[HSE06 hybrid DFT] tetragonal WTi₂Zr (P4/mmm) (remark: doubtful: it includes the strain energy of another functional's geometry): formation enthalpy = 0.1 eV/atom